DFT results

- pristine (100) facet of TiN, one impact of a neutral 15 eV Ar atom, at normal incidence, aiming point 0.1 Å from the highest-lying atom (N), impact line 0.10 Å from top N and 0.10 Å from Ti 2.2 Å deeper than the top, slab temperature 0 K, depths taken below the host's highest atom, negative above it: r2SCAN molecular dynamics (remark: one trajectory, not a mean) kinetic energy of the slab (at 204 fs) 3.28 eV